formula  symmetry  case  functional  remark  result
AsSe₂  C2, #5  V_Se, 4c position, (x, y, z) = (0.03, 0.28, 0.93)  DD-RSH-CAM  further charges may be stable; From another starting structure this defect rearranged the whole cell, so a lower form exists, its energies are upper limits, and its levels may be wrong  transition level above valence band (+2/0) 0.29 eV; transition level below conduction band (+2/0) 1.54 eV; transition level above valence band (0/-2) 1.49 eV; transition level below conduction band (0/-2) 0.34 eV
LiScO2  I41/amd  O vacancy, in the growth that favours it most  r2SCAN with HSE06 band edges  further charges may be stable  formation energy with Fermi level in mid gap -1.08 eV
pyrochlore Sc₂Si₂O₇  -  Cl_O, on the 48f position with (x, y, z) = (0.43, 0.12, 0.12)  r2SCAN with HSE06 band edges  further charges may be stable  zero phonon line (hole capture at charge 0) 4.88 eV; relaxation energy (hole capture at charge 0) 0.76 eV; mean phonon energy (hole capture at charge 0) 77 meV; lower bound on the Huang Rhys factor (hole capture at charge 0) 9.9; classical barrier to nonradiative capture (hole capture at charge 0) 5.58 eV; emission peak if radiative (hole capture at charge 0) 4.12 eV
C₁₈H₁₀CuN₄O₄(011̄) surface  P1̄, #2  terminated by H (out of CuCONH) over CH, CH (out of C₂H), C (out of C₂H), N, C, CuCON (out of CuCONH) and C  r2SCAN+rVV10  -  moment within spheres of topmost atoms (Cu) 0.61 μB
3R-MoSeS  R3m  Nb on Mo's site, in the growth that favours it most  r2SCAN+rVV10 with HSE06 band edges  -  formation energy with Fermi level at valence band top (charge 0) 0.21 eV; formation energy with Fermi level at valence band top (charge -1) 0.28 eV
Ca2Sb2S5  P21/c  Ca on Sb's site, site 4e at 0.38 0.66 0.95  r2SCAN+rVV10 with HSE06 band edges  further charges may be stable  transition level above valence band (+1/-1) 0.35 eV; transition level below conduction band (+1/-1) 1.79 eV
CdSc2Se4  Fd-3m  self-trapped hole  r2SCAN+rVV10  no self-trapped carrier was found  trapping energy 0.00 eV
chalcopyrite AgAlSe₂  I4̄2d, #122  Se_Al  HSE06 hybrid DFT  -  transition level above valence band (+1/0) 0.76 eV; transition level below conduction band (+1/0) 1.54 eV; transition level above valence band (0/-1) 1.13 eV; transition level below conduction band (0/-1) 1.18 eV; transition level above valence band (-1/-3) 2.27 eV; transition level below conduction band (-1/-3) 0.03 eV
K₂HfH₆  P6̄2m, #189  Ba_K, chemical potentials set by the host's decomposition products  r2SCAN with HSE06 band edges  further charges may be stable  formation energy with Fermi level in mid gap -0.45 eV
merwinite (Ca₃MgSi₂O₈)  -  (101)-oriented surface, terminated by Ca over Ca₂O₂, from the bulk band edges  r2SCAN meta-GGA  -  ionization potential 5.2 eV
Ca2BiO2(AsO4)  Cmc21  (010) surface, ending in 2 O over OAs  r2SCAN meta-GGA  -  empty surface states below conduction bottom 0.21 eV; tensile surface stress averaged over directions 0.6 N/m
TlF₃(031) surface  Pnma, #62  terminated by Tl over 2 F, from the bulk band edges  HSE06 hybrid DFT  -  ionization potential 10.5 eV